DFT results

At the GFN1-xTB (tight binding) level, GaAlP2 in P3m1, No. 156 (+0.75% [11-20] uniaxial strain) shows an energy relative to the unstrained cell of 0.375 meV/atom and a uniaxial stress, positive in tension of 0.742 GPa. At the WC level, rhombohedral cesium germanium chloride in R3m, No. 160 (+0.75% (0001) biaxial strain) shows an energy relative to the unstrained cell of -0.055 meV/atom and a mean in-plane stress, positive in tension of 0.189 GPa. At the GGA-PBEsol level, TlIn2P3 in P3m1, No. 156 ([1-100] axis strained by +4.5%, remaining dimensions unchanged) shows an energy relative to the unstrained cell of 16.77 meV/atom and a uniaxial stress, positive in tension of 4.491 GPa. According to GGA-PBE, SnSi4Ge5 in I-4m2, No. 119 ((001)-plane biaxial strain: -3.6%, cell clamped out of plane) has an energy relative to the unstrained cell of 32.61 meV/atom and a mean in-plane stress, positive in tension of -6.755 GPa.